First-principles data

LiSbTe2 in R-3m | PBE+D3 | bulk modulus: 37 GPa
MgZn2O3 in P3m1, on the lattice of CdZn2O3 | DFT-PBEsol | bulk modulus: 85 GPa
InAlO3 in R-3c | DFT-PBEsol | bulk modulus: 197 GPa
CaSrZr2O6 in Cmmm | rigid-ion Morse (force field) | bulk modulus: 170 GPa
Pd3Au2CuSn2 in Pmm2 | MACE-MPA-0 (machine-learned potential) | bulk modulus: 115 GPa
ScAlAs2 in P3m1 | DFT-PBE | bulk modulus: 58 GPa
RhAl3 in Pm-3m | rev-vdW-DF2 | bulk modulus: 136 GPa
WMoO6 in P21 | DFT-PBEsol | bulk modulus: 48 GPa
Ba2Zr2Ti3O12 in R-3 | SevenNet-l3i5+D3(BJ) (machine-learned potential) | bulk modulus: 118 GPa
CoNi3 in R-3m | MEAM (force field) | bulk modulus: 204 GPa
Mg2HgZnO4 in P4/mmm | MACE-MPA-0 (machine-learned potential) | bulk modulus: 136 GPa
TiPt2Pd in P4mm | MACE-MPA-0 (machine-learned potential) | bulk modulus: 205 GPa